Simulation summary

Compound  System  Method  Remark  C 2p character of the excess-electron orbital in the relaxed anion [%]  Hf 5d character of the excess-electron orbital in the relaxed anion [%]  Share of the attached electron's orbital in the relaxed anion not accounted for by the isolated atoms' occupied shells [%]  r_rms of the extra electron's orbital in the relaxed anion [Å]
gaseous Hf(vinyl)(NMe2)3  name: tris(dimethylamido)(vinyl)hafnium  ωB97M-V//ωB97X-D3(BJ)  the ion is at best metastable  51  39  7  2.2